Simulation summary

formula & space group & system & theory & result \\
\hline
Zn$_2$AuAlS$_4$ & C2 & - & r2SCAN meta-GGA & volume per atom 20.2 Å³/atom \\
cadmium silicon diphosphide & Pna2$_1$ & - & NEVPT2 & Co²⁺ ⁴T_1(F) absorption band energy 0.9 eV; Co²⁺ ⁴T_1(P) band position 2.37 eV \\
LiBeAl$_3$Si$_{33}$C$_{36}$ & Cm & C-site vacancy (V$_{C}$) & the study of a defect (r²SCAN, against HSE06's band edges) & E$_f$(defect) at E$_F$ = (E$_V$ + E$_C$)/2 for the most favorable chemical potentials 3.58 eV \\
In$_2$Ti$_2$Ta$_2$N$_3$ & R-3m & - & r2SCAN meta-GGA & bulk modulus B$_0$ 186 GPa \\
pyroxene-type BiGaO$_3$(010) surface & - & slab: large & the study of adsorption in HSE06 (starting from r²SCAN's structures) & OH adsorption energy (HSE06) 2.33 eV \\
NiV4S8 & C2/m & - & r2SCAN meta-GGA & ΔH$_f$ -1.03 eV/atom \\
AgCu$_2$Ga$_3$O$_6$ & C2/m & - & HSE06 hybrid DFT & ΔH$_f$ -1.37 eV/atom \\
tellurium(IV) oxide & P2/c & - & r²SCAN+rVV10 & average surface energy of the equilibrium crystal shape 0.30 J/m²; degree of flatness of the equilibrium particle shape 1.18; degree of elongation of the equilibrium particle shape 1.24; formation energy E$_f$ of 5 nm NPs -1.018 eV/atom \\
Sc$_4$ZrN$_5$ & I4/mmm & - & r2SCAN meta-GGA & elastic shear modulus 174 GPa; elastic modulus (E) 414 GPa \\
Ir$_5$Be$_3$Si$_2$ & R-3m & - & r2SCAN meta-GGA & ΔH$_f$ -0.75 eV/atom \\
Sc$_2$MoO$_6$ & P321 & - & r2SCAN meta-GGA & elastic shear modulus 71 GPa; elastic modulus (E) 186 GPa \\
GdSc3S6 & P63/m & - & r2SCAN meta-GGA & calculated density 3.49 g/cc; energy relative to competing phases 31 meV atom⁻¹; E$_{coh}$ per atom 5.59 eV/atom \\